First-principles data

Crystal; Symmetry; System; Theory; Remark; Valence band maximum below the vacuum level [eV]
Fe-langasite Ba₃Fe₃NbSi₂O₁₄; -; (101̄0) surface; r2SCAN+U; -; 5.61
monoclinic Ca₃Ga₂P₄; C2/c; (101̄) surface; r2SCAN+rVV10; -; 4.15
La5Ta2O12; C2/m; (11-2) surface; r2SCAN meta-GGA; -; 2.33
rhombohedral CdAlAsS; R3m; (112̄0) surface; r2SCAN meta-GGA; -; 5.80
orthorhombic Ba₂BeP₂; Ibam; (010) surface; r2SCAN meta-GGA; -; 2.31
orthorhombic Sr₂SnO₄; Cmce; (010) surface; r2SCAN meta-GGA; -; 4.32
orthorhombic Tb(CN₂)F; Cmcm; (010) surface; r2SCAN meta-GGA; 4f levels left out; 6.48
orthorhombic NdVO₃; Pnma; (121) surface; r2SCAN meta-GGA; 4f levels left out; 3.94